First-principles data

r2SCAN ΔSCF on r2SCAN+rVV10 geometries predicts that a Cl atom (bonded to Si, and to Mo of the surface; one of 2 alike) of intact adsorbed Si(nPr)Cl3 on bare Mo(110) surface (adsorption density 0.89 nm⁻²) (remark: not checked against measurements; at best metastable, as a reacted form is lower) has a core-level Cl 2p3/2 binding-energy shift (relative to Cl bonded to Si in gaseous Si(nPr)Cl3, after adding the adsorbate-free surface's work function) of -0.85 eV, an initial-state part of the Cl 2p3/2 shift (relative to Cl bonded to Si in gaseous Si(nPr)Cl3, after adding the adsorbate-free surface's work function) of 1.68 eV and a final-state (screening) part of the Cl 2p3/2 shift (relative to Cl bonded to Si in gaseous Si(nPr)Cl3, after adding the adsorbate-free surface's work function) of -2.53 eV.
r2SCAN ΔSCF on r2SCAN+rVV10 geometries predicts that a Cl atom (in Cl3HTa; bonded to Ta; Cl-Ta 2.25 Å) of the adsorbed product of the step O-TaCl4* + SiH4 → O-TaHCl3* + SiH3Cl (earlier: TaCl5 binds at O-H and loses Cl as HCl) on α-cristobalite SiO2(101) surface with 4.9 single silanol groups per nm² (adsorption density 0.61 nm⁻²) (remark: not checked against measurements; the product may have lower forms) has a ΔBE(Cl 2p3/2) relative to the site-averaged value for Cl bonded to Ta in gas-phase TaCl5 of -0.28 eV, an initial-state part of the Cl 2p3/2 shift (relative to Cl bonded to Ta in gaseous TaCl5, the mean over its unlike such atoms) of 0.19 eV and a final-state (screening) part of the Cl 2p3/2 shift (relative to Cl bonded to Ta in gaseous TaCl5, the mean over its unlike such atoms) of -0.47 eV.
HSE06 ΔSCF on r2SCAN+rVV10 geometries predicts that a Cl atom (bonded to Mo; one of 2 alike) of intact adsorbed MoO2Cl2 on NH2/H-terminated Si(100)-(2×1) (one of each per dimer, all NH2 on the same side of the dimer row) (adsorption density 0.85 nm⁻²) (remark: not checked against measurements; at best metastable, as a reacted form is lower) has a Cl 2p3/2 binding energy shift relative to Cl bonded to Mo in gas-phase MoO2Cl2 of -4.02 eV.
PBEsol ΔSCF on r2SCAN+rVV10 geometries predicts that a Cl atom (in Cl2Si; bonded to Si) of reacted SiCl4 (split into Cl2Si (on O and Ru) and 2 × Cl (on Ru)) on (2×2)-O/Ru(0001) (0.25 ML, hcp hollow) (adsorption density 0.99 nm⁻²) (remark: not checked against measurements; other products may be lower) has a ΔBE(Cl 2p3/2) vs. Cl bonded to Si in SiCl4(g) (adsorbate-free surface work function Φ added) of -2.44 eV.
PBEsol ΔSCF on r2SCAN+rVV10 geometries predicts that a Cl atom (in Cl3Ti; bonded to Ti; accepting an H bond from O; Cl-Ti 2.34 Å) of the adsorbed product of the step O-H* + TiCl4 → O-TiCl3* + HCl on hydroxylated α-Al2O3(0001), with 15.3 bridging OH per nm² (coverage 0.73 per nm²) (remark: not checked against measurements; the product may have lower forms) has a Cl 2p3/2 binding energy shift relative to Cl bonded to Ti in gas-phase TiCl4 of -3.95 eV.
r2SCAN ΔSCF on r2SCAN+rVV10 geometries gives a Cl atom (bonded to Ta) of intact adsorbed TaCl5 on amorphous HfO2 surface at a coverage of 6.7 OH per nm² (adsorption density 0.84 nm⁻²) (remark: not checked against measurements; one small patch, and a learned potential made the glass; a bond of the surface opens) a Cl 2p3/2 BE relative to that of Cl bound to Ta in TaCl5 vapor (2.27 Å from the adjacent heavy atom) of -2.54 eV, an initial-state part of the Cl 2p3/2 shift (relative to Cl bonded to Ta in gaseous TaCl5, 2.27 Å from its heavy neighbour) of -1.72 eV and a final-state (screening) part of the Cl 2p3/2 shift (relative to Cl bonded to Ta in gaseous TaCl5, 2.27 Å from its heavy neighbour) of -0.82 eV.